Within SevenNet-0 (machine-learned potential), MgFeGa in #107 (remark: not the ground state) is found to have a frequency of the lowest Γ-point optical mode (negative values denote imaginary frequencies) of 147.2 cm-1. Ca2CuO2I in R-3m was studied in DFT-PBEsol, where its effective mass of electrons equals 0.95 m0. Within hybrid DFT (HSE06), Ag3CeBi2 in #164 is found to have a volume of 25 Å³ per atom. Ba2GeSe4 in #40 was studied in DFT-PBEsol (remark: without LO-TO splitting), where its ω_max(Γ) equals 271 cm-1. Hf4AlSnC2 in #187 was studied in DFT (r2SCAN), where its ρ_ph(300 K) in the ab plane equals 14.15 uOhm cm, its c-axis ρ_e-ph at 300 K equals 29.09 uOhm cm, its electron-phonon mass enhancement parameter λ equals 0.275 and its average distance an electron travels between collisions at 300 K equals 11.19 nm. Within DFT-PBEsol, BaAu2AgZn2 in #164 is found to have an enthalpy of formation of -0.4 eV atom⁻¹. LaTaSbO in #129 was studied in HSE03+SOC, where its volume equals 21 Å³ per atom. Within hybrid DFT (HSE06), LuZnGa5 in P4/mmm is found to have a volume of 19 Å³ per atom. Ba2HgAuAs2 in #187 was studied in DFT-PBEsol, where its volume equals 28 Å³ per atom. Within SCAN, NaMoCl6 in #148 (+3% uniaxial strain along [0001], other dimensions held) is found to have a total magnetic moment per atom of 0.1 μ_B/atom. MgZr3 in I4/mmm (-0.75% biaxial strain in the (001) plane) was studied in r2SCAN+D3(BJ), where its volume equals 22 Å³ per atom. B2CSe in I-42d (at 5 GPa) was studied in DFT (r2SCAN) (remark: doubtful), where its total (electronic + ionic) dielectric constant equals 10. Within Stillinger-Weber (force field), Cd5STe4 in #82 (+2.25% shear strain between [001] and [110]) (remark: without LO-TO splitting) is found to have an ω_max(Γ) of 335 cm-1. Mg2YSi2 in P4/mmm (+0.8% biaxial strain in the (001) plane) was studied in HSEsol, where its frequency of the lowest Γ-point optical mode (negative values denote imaginary frequencies) equals 145.5 cm-1. Within DFT-PBEsol, zinc-blende ZnS in #216 is found to have a K_0 of 79 GPa. Measurements on it find a bulk modulus of 76.6 GPa (β). Pd2Cd5Au in #65 was studied in r2SCAN+SOC (remark: doubtful: the cell and its end members may not have kept one structure), where its mixing energy relative to PdAu3 and PdCd3 in the I4/mmm structure equals -49.62 meV/atom.